Simulation summary

Crystal & Symmetry & Case & Method & Remark & Result \\
\hline
BaRh$_2$Zn & R3m & - & rev-vdW-DF2 & - & DOS within ~0.2 eV of E$_F$ 1.037 states/eV per atom; average electron speed at the Fermi level 1.946 10⁵ m/s \\
Ag$_7$Au$_2$Ga$_2$ (1 1 0) & C2/m & 13.9 Å thin film & DFT (LDA) & - & DOS within ~0.2 eV of E$_F$ 0.326 states/eV per atom \\
Ta4MoCr & P4/mmm & (110) surface, 6.7 Å film & hybrid DFT (HSE06) & - & DOS within ~0.2 eV of E$_F$ 0.761 states/eV per atom \\
Al$_3$CoNi$_3$Pt (1 1 0) & P4mm & 8.0 Å thin film & r2SCAN+rVV10 & - & DOS within ~0.2 eV of E$_F$ 0.645 states/eV per atom \\
Mg$_3$Rh$_4$W & I4/mmm & - & r2SCAN-L & - & DOS within ~0.2 eV of E$_F$ 0.298 states/eV per atom \\
AsTaTe (0 0 1) & Immm & 6.4 Å thin film & hybrid DFT (HSE06) & doubtful & DOS within ~0.2 eV of E$_F$ 0.474 states/eV per atom \\
Ta2Nb2CN3 & P-3m1 & (11-20) surface, 6.1 Å film & r2SCAN+SOC & - & DOS within ~0.2 eV of E$_F$ 0.520 states/eV per atom \\
AlSr & - & (11$\bar{2}$0) thin film, t ≈ 9 Å, outermost Al atoms replaced with Sn & DFT (LDA) & - & DOS within ~0.2 eV of E$_F$ 0.588 states/eV per atom \\
Mn$_2$TaTi$_3$ & - & (101) thin film, slab thickness of about 11 Å, indexed in the ordered cell, Mn atoms nearest the surface replaced with Cu & hybrid DFT (HSE06) & - & DOS within ~0.2 eV of E$_F$ 0.623 states/eV per atom \\
CoNi$_4$ (1 1 0) & I4/m & 3.9 Å thin film & DFT (PBEsol) & - & DOS within ~0.2 eV of E$_F$ 1.849 states/eV per atom; spin polarization near the Fermi level -79.24 %; largest local magnetic moment (spin contribution) 1.802 μ_B \\
AlAu$_2$CaGa & P4/nmm & - & r2SCAN+SOC & - & DOS within ~0.2 eV of E$_F$ 0.400 states/eV per atom \\
PtRhRu$_2$ (1 1 0) & P4mm & 7.6 Å thin film & BEEF-vdW & - & DOS within ~0.2 eV of E$_F$ 1.403 states/eV per atom \\
hcp Ba (10$\bar{1}$0) & - & 7.5 Å thin film & DFT (LDA) & - & DOS within ~0.2 eV of E$_F$ 2.219 states/eV per atom \\
HfMoO4 & Cmmm & - & DFT (r2SCAN) & - & DOS within ~0.2 eV of E$_F$ 0.235 states/eV per atom; spin polarization near the Fermi level 100 %; largest local magnetic moment (spin contribution) 1.342 μ_B \\
VAgAl2 & P4/mmm & (110) surface, 5.8 Å film & DFT (PBEsol) & - & DOS within ~0.2 eV of E$_F$ 0.607 states/eV per atom; spin polarization near the Fermi level -47.86 %; largest local magnetic moment (spin contribution) 0.961 μ_B \\
Nb3Al2 & P4/mbm & (100) surface, 17.4 Å film & AM05 & - & DOS within ~0.2 eV of E$_F$ 0.634 states/eV per atom \\
Ag$_2$ScZn & Cmcm & - & mTASK & - & DOS within ~0.2 eV of E$_F$ 0.481 states/eV per atom \\
Ag$_2$AuIn & I$\bar{4}$m2 & - & r2SCAN+rVV10+SOC & - & DOS within ~0.2 eV of E$_F$ 0.276 states/eV per atom; average electron speed at the Fermi level 13.26 10⁵ m/s \\
Co$_3$GeHf$_2$ & - & (10$\bar{1}$0) thin film, slab thickness of about 9 Å, indexed in the ordered cell, Co atoms nearest the surface replaced with Ni & DFT (r2SCAN) & - & DOS within ~0.2 eV of E$_F$ 0.849 states/eV per atom \\
CoTi2Ge2 & P4/mbm & (100) surface, 12.1 Å film & vdW-DF-cx & - & DOS within ~0.2 eV of E$_F$ 0.637 states/eV per atom \\
TiRhSi & - & (100) film, about 12 Å thick, with Ta for the outermost Ti & BEEF-vdW & - & DOS within ~0.2 eV of E$_F$ 0.679 states/eV per atom \\
Ge$_4$Ir$_2$LaSr (0 1 0) & Amm2 & 11.0 Å thin film & optB88-vdW & - & DOS within ~0.2 eV of E$_F$ 0.593 states/eV per atom \\
CaRuY$_2$ & - & (110) thin film, slab thickness of about 10 Å, indexed in the ordered cell, Ca atoms nearest the surface replaced with Mg & DFT (r2SCAN) & - & DOS within ~0.2 eV of E$_F$ 0.798 states/eV per atom \\
LiMgPdSn-type CoCrFeGe & - & - & BEEF-vdW & - & DOS within ~0.2 eV of E$_F$ 0.698 states/eV per atom; average electron speed at the Fermi level 1.433 10⁵ m/s; spin polarization near the Fermi level 97.73 %; largest local magnetic moment (spin contribution) 1.724 μ_B \\
Co$_2$NiTa & - & (100) thin film, t ≈ 9 Å, outermost Co atoms replaced with Cu & hybrid DFT (HSE06) & - & DOS within ~0.2 eV of E$_F$ 0.365 states/eV per atom; spin polarization near the Fermi level -1.41 %; largest local magnetic moment (spin contribution) 1.711 μ_B \\
USi2 & I41/amd & - & DFT (PBEsol) & - & DOS within ~0.2 eV of E$_F$ 1.690 states/eV per atom \\
Ti$_3$W$_4$ (0001) & R$\bar{3}$m & 19.0 Å thin film & r2SCAN+SOC & - & DOS within ~0.2 eV of E$_F$ 0.819 states/eV per atom \\
Ni5GeAs2 & - & (001) film, about 11 Å thick (on the ordered crystal's own axes), with P for the outermost As & OFR2 & - & DOS within ~0.2 eV of E$_F$ 0.607 states/eV per atom \\
As$_2$CaRu$_2$ (1 0 0) & I4/mmm & 8.3 Å thin film & hybrid DFT (HSE06) & - & DOS within ~0.2 eV of E$_F$ 0.290 states/eV per atom \\
CrP2 & C2/m & (100) surface, 17.6 Å film & HSE03 & - & DOS within ~0.2 eV of E$_F$ 0.207 states/eV per atom \\
AlTi$_3$ (1 0 0) & I4/mmm & 3.9 Å thin film & HSE12s & - & DOS within ~0.2 eV of E$_F$ 0.986 states/eV per atom \\
CaN$_6$Y$_3$Zr$_2$ (1 0 0) & C2/m & 21.3 Å thin film & DFT (r2SCAN) & - & DOS within ~0.2 eV of E$_F$ 0.137 states/eV per atom \\